Q: What does r²SCAN give for an O atom (bonded to 2 Ga and 2 Zn at 1.90 to 2.10 Å) in amorphous InGaZnO4 (cooled at 270 K/ps) (defect-free, quenched sample 8) (remark: such values missed their lab check; a learned potential made the glass)?
A: The nuclear quadrupole coupling constant C_Q of ¹⁷O is -2.09 MHz and the electric field gradient asymmetry parameter is 0.10.

Task: estimate the r2SCAN ΔSCF on r2SCAN+rVV10 geometries result for an O atom (in a molecule with no bond to the surface; bonded to C; accepting 2 H bonds from O) of intact adsorbed benzaldehyde on hydroxylated α-cristobalite SiO$_2$(101) (single silanols, 4.9 OH/nm²) (0.61 nm⁻² coverage) (remark: its lab check passed, but had no case like this).
Answer: O 1s binding energy (referenced to the vacuum level of the adsorbate-free surface, calibrated to one measured line) 537.96 eV, O 1s core-level shift with respect to the substrate line -0.01 eV, initial-state O 1s chemical shift referenced to the substrate signal 0.57 eV and final-state contribution to the O 1s core-level shift relative to the substrate peak -0.58 eV

Task: estimate the r2SCAN-D4//ωB97X-D3(BJ) result for F atom loss on electron ionization of gaseous MoH$_2$F leaving a rearranged MoH$_2$⁺ cation and 2 free electrons (remark: not checked against measurements).
Answer: 0 K thermochemical threshold energy 12.57 eV

Q: What does ωB97M-V/SMD//B3LYP-D4 give for the aqueous cleavage of the Si-Si bond of SiH3-SiH3 (a cluster model of silicon) by water (helped by H3PO4) (3 additional explicit water molecules, 1 M etchant, direct pathway without adduct formation) (remark: this method missed its lab check)?
A: The Gibbs energy change ΔG for forming the prereaction complex from the separated reactants at 25 °C is 27.7 kJ mol⁻¹, the Gibbs free energy of TS1 (Si–O formation, Si–Si cleavage and H transfer) relative to the separated reactants at 25 °C is 143.2 kJ mol⁻¹, the ΔG(INT) relative to isolated reactants (bond cleaved, new group on central atom, T = 25 °C) is 127.1 kJ mol⁻¹, the ΔG(TS2, 3 H transfers) vs. separated reactants at 25 °C is 137.1 kJ mol⁻¹ and the relative Gibbs energy of the post-reaction complex (25 °C, separated reactants as zero) is -50.8 kJ mol⁻¹.

Task: estimate the scalar-relativistic CCSD(T) result for a neutral Al atom interacting with a neutral Xe atom in vacuum (lowest state found, referenced to the free atoms) (remark: not checked against measurements).
Answer: two-body interaction energy at 3.25 Å separation 0.056 eV and two-body interaction energy at 3.5 Å separation -0.003 eV

Q: What does B3LYP-D4/C-PCM with 12 explicit outer waters give for [Co(OH)$_4$]²⁻(aq) (tetrahedral, quartet)?
A: The mean Co–OH bond distance is 1.996 Å, the avg. no. of H-bonds donated to outer H₂O is 3.3 and the average number of solute–outer water hydrogen bonds with the solute as acceptor is 8.

Task: estimate the vdW-DF2 result for phenol adsorbed on bare Ru(0001) (not dissociated, surface concentration 0.99E14 cm-2) (remark: the same calculation in r2SCAN+rVV10 missed its lab check).
Answer: energy of adsorption, negative when adsorption is favorable -0.84 eV

Task: estimate the HSE06 on r2SCAN+rVV10 geometries result for an unsupported (0001) slab of corundum-type α-Ga$_2$O$_3$ (space group R$\bar{3}$c) containing 4 cation layers (hkl relative to a 5.0 Å × 5.0 Å × 13.4 Å cell, unpassivated) (remark: not checked against measurements; the k-mesh can miss a band edge).
Answer: electron affinity E$_{vac}$ − E$_C$ (bulk E$_C$, avg. of both faces) 3.15 eV

Task: estimate the r2SCAN ΔSCF on r2SCAN+rVV10 geometries result for a Si atom (bonded to 3 C and N) of intact adsorbed SiMe3(NMe2) on bare β-Si3N4(0001) (coverage 0.67 per nm²) (remark: not checked against measurements; the surface is metastable, as it has a lower form; at best metastable, as a reacted form is lower).
Answer: Si 2p3/2 BE shift relative to gas-phase TMSDMA (Si bonded to N and 3 C) 1.16 eV, initial-state part of the Si 2p3/2 shift (relative to Si bonded to N and 3 C in gaseous SiMe3(NMe2)) 2.23 eV and final-state (screening) part of the Si 2p3/2 shift (relative to Si bonded to N and 3 C in gaseous SiMe3(NMe2)) -1.07 eV

Q: What does optB88-vdW//rev-vdW-DF2 give for cyclo[CH$_2$CH$_2$CH$_2$CH$_2$CH$_2$]_ads → cyclo[CH$_2$CH$_2$CH$_2$CH$_2$CH]_ads + H_ads at the Al/Rh-terminated RhAl(110) surface (remark: the same calculation in rev-vdW-DF2 missed its lab check)?
A: The intrinsic activation energy of the surface step, from the adsorbed reactant is 0.98 eV and the transition-state energy relative to the gas-phase reactant is 0.34 eV.

Q: What does r²SCAN give for N on O's site in amorphous In-Zn oxide (In:Zn = 5:1) (charge -1, as a nitride ion, with N bonded to In at 2.10 Å, In at 2.14 Å, In at 2.17 Å, In at 2.52 Å) (remark: a learned potential made the glass)?
A: The wavenumber of the highest harmonic normal mode of the defect in a frozen host is 622 cm-1 and the net atomic charge of that N from Bader analysis is -1.47 e.

Task: estimate the ωB97M-V//ωB97X-D3(BJ) result for gaseous IrHCl (name: chlorohydridoiridium) (remark: not checked against measurements).
Answer: first vertical ionization energy 9.17 eV, IP_ad 9.06 eV, EA (adiabatic) 2.72 eV and anion VDE 3.00 eV

Q: What does PBE0-D3(BJ) give for the gas-phase reaction Zr(nBu)(NMe2)3 → ZrH(NMe2)3 + C4H8 (C4H8: 1-butene) (remark: not checked against measurements)?
A: The single-step barrier height in enthalpy at 298 K is 126.2 kJ mol⁻¹ and the activation entropy ΔS‡ at T = 298 K and p = 1 bar for a single step is -14 J/(mol K).

Q: What does rev-vdW-DF2//r2SCAN+rVV10 give for bare Al(111) following fluorine adsorption, 3.6 × 10¹⁴ cm⁻² F added (in-plane supercell area: 0.83 nm2) (remark: a rebuilt layer, which a real surface needn't reach; r2SCAN+rVV10 missed its lab check on level shifts)?
A: The surface work function is 5.00 eV and the change in work function from the unmodified surface is 0.76 eV.

Task: estimate the HSE result for a substitutional Zn dopant neighboring a substitutional B dopant in Si-I (charge 0, spin 1/2, about Cs symmetry, nucleus: Zn with 3 Si at 2.34 to 2.42 Å, part of the defect, 2.42 Å from the atom with the most spin) (remark: the ground state is unsure; probably depends on the cell's size; the isotropic part lacks core polarization).
Answer: zinc-67 hyperfine interaction along the principal axis of weakest coupling -4.27 MHz, zinc-67 hyperfine interaction along the principal axis of intermediate coupling strength -32.8 MHz and ⁶⁷Zn A-tensor principal value (largest by magnitude) -38.3 MHz

Q: What does HSEsol give for a vacant Mg site neighboring substitutional F on the O site in MgO in Fm$\bar{3}$m (lowest-energy structure taken separately for each charge) (remark: not checked against measurements)?
A: The relaxation volume at charge -1, Fermi level at the top of the valence band is 2.4 Å3, the relaxation volume in charge state -1 with the Fermi level at the conduction band minimum is -7.8 Å3, the biaxial strain coefficient of the defect formation energy ((001) plane, tensile positive), lowest value over all orientations, charge state -1, Fermi energy at the valence-band edge is -59 meV/%, the largest (most positive) strain derivative of the formation energy among defect orientations, (001) biaxial tension, charge state -1, Fermi level at the valence band maximum is -24 meV/%, the rate of change of the formation energy with uniaxial-stress tensile strain along [110], q = -1, Fermi energy at the valence band edge, lowest value over orientations is -28 meV/% and the max. dE_f/dε over orientations (uniaxial stress ∥ [110], tensile ε > 0, q = -1, E$_F$ = E$_{VBM}$) is -11 meV/%.

Q: What does HSE06 on r2SCAN geometries give for a Ga atom (bonded to 5 O; 3.96 Å from the defect) at interstitial H (charge -1; as H on metal; nearest metals Ga at 1.8 Å, Zn at 1.9 Å, In at 2.0 Å, Ga at 3.3 Å and Zn at 3.7 Å) in In-Ga-Zn oxide (amorphous, 2:2:1 metal atomic ratio) (remark: such values missed their lab check; a learned potential made the glass; usually not the lowest form at this charge)?
A: The ⁷¹Ga quadrupole coupling C_Q (eQV_zz/h) is 16.2 MHz.

Q: What does r2SCAN+rVV10//rev-vdW-DF2 give for the reaction 8/3 CoAl(s) + Co(CO)4(g) → 4/3 Al2O3(s) + 11/3 Co(s) + 4 C(s) (remark: this method missed its lab check, putting depositions too far uphill)?
A: The reaction energy (electronic) is -14.86 eV, the free energy change of the reaction at 200 °C, 1 bar of each gas is -12.98 eV, the free energy change of the reaction at 300 °C, 1 bar of each gas is -12.61 eV and the free energy change of the reaction at 400 °C, 1 bar of each gas is -12.24 eV.

Q: What does r2SCAN+rVV10 with PBEsol's Born charges and ε∞ give for a (110)-oriented SrTiO$_3$/BaZrO$_3$ perovskite superlattice (2 and 2 cation planes in turn, stress-free, space group P2, pseudocubic axes a ≤ b, single domain at 0 K and fixed strain) (remark: this method missed its lab check; the cell is polar, so this may be a frozen ferroelectric's response; its symmetry isn't settled; omits the quantum motion that keeps real SrTiO3 non-polar)?
A: The finite-field dielectric constant along the stacking direction between ±1 MV/cm is 60.3, the field-induced out-of-plane polarization at 1 MV/cm is 5.25 μC cm⁻² and the energy storage density at 1 MV/cm perpendicular to the layers is 2.62 J/cm³.

Q: What does PBE0-D3(BJ)//ωB97X-D3(BJ) give for electron-impact dissociative attachment of SO$_2$F$_2$ gas forming SOF$_2$ and O⁻ (remark: not checked against measurements)?
A: The 0 K thermochemical threshold energy is 2.81 eV.

Q: What does r2SCAN-D4//PBE0-D3(BJ) give for the gas-phase reaction GaCpCl2 → GaCl2 + Cp (remark: not checked against measurements)?
A: The bond dissociation enthalpy, ΔH_298 is 246.0 kJ mol⁻¹.

Task: estimate the transition-state theory on HSE06-D3(BJ)//r2SCAN+rVV10 result for HfCl4 adsorbed on a full inhibitor layer of pyrrole (bound by pyrrole + OH* → C4H4N* + H2O; 3.3 per nm²) on amorphous HfO$_2$ with 6.7 OH/nm² (1.19 nm² periodic slab model) (remark: not checked against measurements; one patch of a glass that a learned potential made; with estimated vibrations).
Answer: Arrhenius activation energy of molecular desorption at 250 °C 1.08 eV, decadic logarithm of the molecular desorption rate constant in s⁻¹ at 150 °C 5.4, decadic logarithm of the molecular desorption rate constant in s⁻¹ at 250 °C 7.8 and decadic logarithm of the molecular desorption rate constant in s⁻¹ at 350 °C 9.5

Task: estimate the rev-vdW-DF2//r2SCAN+rVV10 result for the reaction C (second layer) + Si (top layer) → C (top layer) + Si (second layer) (direct exchange between the top two layers; the two bonded atoms swap places directly, with no adatom or vacancy to help) on H-terminated Si(001)-(2×1) under −1.5% in-plane strain (2.29 nm² simulation cell) (remark: not checked against measurements; a spin crossing wasn't calculated; a structure isn't fully relaxed; its electronic state is in doubt).
Answer: forward activation energy 2.91 eV and reverse reaction barrier 3.18 eV

Task: estimate the PBE0-D3(BJ)//ωB97X-D3(BJ) result for the formation of Pt(NH₂)₂Cl₂(CO) from PtCl₂(CO) and N₂H₄ by gas-phase oxidative addition (remark: the same calculation in ωB97M-V missed its lab check on activation energies; spin-contaminated).
Answer: ΔH‡ (298 K, singlet path, vs. separated reactants) 45.7 kJ mol⁻¹